Simulation summary

Compound, Symmetry, System, Method, Remark, Result, measured
ordered LaTe0.5S0.5, No. 160, -, TM, -, Fermi-surface average of v_F 2.826 10⁵ m/s, -
MgPbSSe, No. 123, -, PET-MAD-S 1.6 (machine-learned potential), -, bulk modulus B_0 60 GPa, -
CsRb2KH4, No. 123, -, PET-OMat-S (machine-learned potential), without LO-TO splitting, highest-frequency Γ mode without LO–TO splitting 606 cm^-1, -
ZrNi2Zn3, No. 191, -, PBEsol+DMFT, -, maximum PM-phase persistent d-shell moment 0.066 Bohr magnetons; highest instantaneous on-site magnetic moment of the d electrons 0.966 Bohr magnetons; quasiparticle mass renormalization 1.147, -
Sn2Si2CGe3, No. 38, -, MS-PBEl, -, DOS within ~0.2 eV of E_F 0.121 states/eV per atom, -
Ta5Pd2, No. 139, (001) plane strained biaxially by +2.4%, MACE-MPA-0 (machine-learned potential), -, volume 17.6 Å^3/atom, -
L12 HfPt3, Pm-3m, -, PET-OMat-S (machine-learned potential), -, formation enthalpy -1.09 eV atom⁻¹, HfPt3 (P63/mmc): formation enthalpy = -513 kJ/mol (298 K)
Sn4S6TeSe, No. 156, -, optPBE-vdW, -, volume 26.1 Å^3/atom, -
AgCuSb, F-43m, -3% biaxial strain in the (001) plane, LAK, -, volume 20.7 Å^3/atom, -
Zr2NbSi2, No. 127, -, PBEsol, -, bulk modulus B_0 163 GPa, -
GaAl3N4, Pm, -, PET-OMAD-S (machine-learned potential), -, volume 10.7 Å^3/atom, -
ordered Ga0.2Al0.8N, No. 44, -, r2SCAN, doubtful, electron effective mass 0.38 m₀, -
CsLiHgF6, No. 156, -, PET-MAD-S 1.6 (machine-learned potential), without LO-TO splitting, highest-frequency Γ mode without LO–TO splitting 483 cm^-1, -
CuCrO2, Cmcm, +1.5% uniaxial strain along [100], HSE06, -, net magnetization 0.00 μB per atom, -
SrCa3Pt, No. 221, -, PBEsol, -, DOS within ~0.2 eV of E_F 0.647 states/eV per atom; shear modulus (VRH average) 16.51 GPa; Young's modulus E in the Hill approximation 41.87 GPa; second-order elastic constant C11 61.22 GPa; second-order elastic constant C12 14.50 GPa; second-order elastic constant C44 13.05 GPa, -
Ba2Ca4Se5S, No. 5, -, PBEsol, -, static ε_r 16.2, -